Calculated properties

With LAK on r2SCAN geometries, we obtain for a Ga atom (bonded to 4 O; 3.97 Å from the defect) (the higher in coupling of 2 such) at interstitial H (charge -1; as H on metal; nearest metals Zn at 1.6 Å, In at 1.8 Å, Ga at 2.5 Å, Zn at 3.0 Å and In at 3.2 Å) in a-InGaZnO4 (cooling rate 270 K/ps) (remark: such values missed their lab check; a learned potential made the glass; usually not the lowest form at this charge) a gallium-71 quadrupolar coupling C_Q of 17.7 MHz.